Calculated properties

| Compound | Space group | System | Functional | Remark | Result |
|---|---|---|---|---|---|
| Cs2SiS3 | C2/m, no. 12 | +2% axial strain in the [100] direction | PET-OMat-S (machine-learned potential) | - | strain energy 0.902 meV atom⁻¹; σ_uniaxial (tensile > 0) 0.422 GPa |
| WTeO6 | Cmmm, no. 65 | (100) plane strained biaxially by -0.8% | PET-MAD-S 1.6 (machine-learned potential) | - | strain energy 3.041 meV atom⁻¹; mean in-plane stress σ_∥ (positive = tensile) -4.097 GPa |
| Na3GaI4 | I4/mmm | +3% uniaxial strain along [110], other dimensions held | GGA-PBEsol | - | strain energy 2.352 meV atom⁻¹; σ_uniaxial (tensile > 0) 0.810 GPa |
| In2B2PAs3 | Cm, no. 8 | (010) biaxial strain, ε_∥ = +1.5%, ε_⊥ = 0 | r²SCAN | - | strain energy 5.720 meV atom⁻¹; mean in-plane stress σ_∥ (positive = tensile) 3.095 GPa |
| Ni2PtCo3 | I41/amd, no. 141 | (001) plane strained biaxially by +2.4% | PET-OMat-S (machine-learned potential) | - | strain energy 8.493 meV atom⁻¹; mean in-plane stress σ_∥ (positive = tensile) 4.812 GPa |
| SnGe3Se3Te | Amm2, no. 38 | (100) plane strained biaxially by +1% | LDA | - | strain energy 1.470 meV atom⁻¹; mean in-plane stress σ_∥ (positive = tensile) 1.017 GPa |
| omega-titanium | - | sheared by +2.4% between the [11-20] and [1-100] axes | MEAM (force field) | - | strain energy 1.257 meV atom⁻¹; shear stress 0.951 GPa |
| Ni6Nb7 | R-3m, no. 166 | +2% axial strain in the [1-100] direction | PET-OMAD-S (machine-learned potential) | - | strain energy 3.086 meV atom⁻¹; σ_uniaxial (tensile > 0) 3.537 GPa |
| InY3S6 | Cmc21, no. 36 | -0.75% axial strain in the [100] direction | SevenNet-0 (machine-learned potential) | - | strain energy 0.378 meV atom⁻¹; σ_uniaxial (tensile > 0) -0.673 GPa |
| Ti2PtAl3 | P63/mmc | +3% biaxial strain in the (0001) plane, other dimensions held | MS-B86bl | doubtful | strain energy 22.88 meV atom⁻¹; mean in-plane stress σ_∥ (positive = tensile) 7.629 GPa |
| GdCdAsO | P4/nmm | -1.6% biaxial strain in the (001) plane | PET-OMat-S (machine-learned potential) | - | strain energy 4.574 meV atom⁻¹; mean in-plane stress σ_∥ (positive = tensile) -2.469 GPa |
| AlFeNaH6 | P312, no. 149 | (0001) plane strained biaxially by -0.75% | GGA-PBEsol | - | strain energy 0.765 meV atom⁻¹; mean in-plane stress σ_∥ (positive = tensile) -1.434 GPa |
| antimony telluride | R-3c, no. 167 | -1% axial strain in the [1-100] direction | TM | - | strain energy -5.902 meV atom⁻¹; σ_uniaxial (tensile > 0) 0.562 GPa |
| Sc8C2N2Se3S | C2/m, no. 12 | (001) plane strained biaxially by -1.5% | SevenNet-l3i5 (machine-learned potential) | - | strain energy 4.972 meV atom⁻¹; mean in-plane stress σ_∥ (positive = tensile) -3.430 GPa |
| Hg2Cd6S7Se | P3m1 | +1% biaxial strain in the (11-20) plane | PET-OMAD-S (machine-learned potential) | - | strain energy 1.157 meV atom⁻¹; mean in-plane stress σ_∥ (positive = tensile) 0.753 GPa |
| Al2CuTi2 | I4mm, no. 107 | (001) plane strained biaxially by +2% | PET-MAD-S 1.6 (machine-learned potential) | - | strain energy 5.582 meV atom⁻¹; mean in-plane stress σ_∥ (positive = tensile) 2.916 GPa |
| kawazulite (Bi2Te2Se) | - | +0.75% axial strain in the [1-100] direction | GFN1-xTB (tight binding) | - | strain energy 0.166 meV atom⁻¹; σ_uniaxial (tensile > 0) 0.247 GPa |
| GaAlCr5Mo | Pmm2, no. 25 | (001) plane strained biaxially by -1.2% | PET-MAD-S 1.6 (machine-learned potential) | - | strain energy 4.946 meV atom⁻¹; mean in-plane stress σ_∥ (positive = tensile) -5.403 GPa |
| Sn4SiCGe4 | P1, no. 1 | (001) plane strained biaxially by +1% | r²SCAN | - | strain energy 1.756 meV atom⁻¹; mean in-plane stress σ_∥ (positive = tensile) 1.294 GPa |
| AlInScN3 | P3m1, no. 156 | +1.2% axial strain in the [0001] direction | SevenNet-l3i5 (machine-learned potential) | - | strain energy 0.827 meV atom⁻¹; σ_uniaxial (tensile > 0) 1.624 GPa |
| Ge4Si7C | P3m1, no. 156 | (0001) biaxial strain, ε_∥ = +1.5%, ε_⊥ = 0 | GGA-PBEsol | - | strain energy 5.611 meV atom⁻¹; mean in-plane stress σ_∥ (positive = tensile) 3.085 GPa |
| TiHgCu2S4 | I-42m, no. 121 | +2.25% strain along the [100] axis, no transverse cell relaxation | GGA-PBEsol | - | strain energy 2.686 meV atom⁻¹; σ_uniaxial (tensile > 0) 2.128 GPa |
| B7N3P3As | Imm2, no. 44 | +1.6% axial strain in the [001] direction | PET-OMAD-S+D3(BJ) (machine-learned potential) | - | strain energy 3.031 meV atom⁻¹; σ_uniaxial (tensile > 0) 6.550 GPa |
| HfZr4Zn5 | P4/mmm | +0.8% uniaxial strain along [100] | PET-OMat-S (machine-learned potential) | - | strain energy 0.172 meV atom⁻¹; σ_uniaxial (tensile > 0) 0.370 GPa |
| alpha-copper gallium oxide | - | sheared by +2.25% between the [1-100] and [0001] axes | r²SCAN | - | strain energy 0.541 meV atom⁻¹; shear stress 0.691 GPa |
| Ti3PbO7 | P21/m, no. 11 | +1.5% axial strain in the [010] direction | GFN1-xTB (tight binding) | - | strain energy 1.311 meV atom⁻¹; σ_uniaxial (tensile > 0) 2.595 GPa |
| Hg2Cd3S4Te | R3m | +1.5% biaxial strain in the (10-10) plane | GGA-PBEsol | - | strain energy 2.292 meV atom⁻¹; mean in-plane stress σ_∥ (positive = tensile) 1.059 GPa |
| IrSiP | Pmn21, no. 31 | (010) plane strained biaxially by -0.75% | mBEEF | - | strain energy 2.109 meV atom⁻¹; mean in-plane stress σ_∥ (positive = tensile) -2.993 GPa |
| U2Ni2In | P4/mbm | +2.4% biaxial strain in the (001) plane, other dimensions held | PET-OMat-S (machine-learned potential) | - | strain energy 15.14 meV atom⁻¹; mean in-plane stress σ_∥ (positive = tensile) 5.024 GPa |
| AlGa3As3Sb | R3m, no. 160 | (0001) plane strained biaxially by +2.4% | GFN1-xTB (tight binding) | - | strain energy 9.558 meV atom⁻¹; mean in-plane stress σ_∥ (positive = tensile) 2.494 GPa |
| Pt2SnTiS8 | C2/m, no. 12 | +0.8% axial strain in the [001] direction | r²SCAN | - | strain energy 0.266 meV atom⁻¹; σ_uniaxial (tensile > 0) 0.598 GPa |
| Pd7Ta | I4/mmm, no. 139 | (110) plane strained biaxially by -1.5% | EAM (force field) | - | strain energy 4.939 meV atom⁻¹; mean in-plane stress σ_∥ (positive = tensile) -3.509 GPa |